Within HSE06, Al6Co3NiTi2 (space group I4mm, #107) (under 6 GPa) is found to have a density of states within about 0.4 eV of the Fermi level of 0.325 states/eV per atom. Within HSE06, Ag2La4O (space group I4/mmm, #139) is found to have a density of states within about 0.2 eV of the Fermi level of 0.665 states/eV per atom, a shear modulus (Hill average) of 19.54 GPa, a Young's modulus (Hill average) of 52.83 GPa, an elastic constant C11 of 89.72 GPa, an elastic constant C12 of 36.79 GPa and an elastic constant C13 of 49.11 GPa.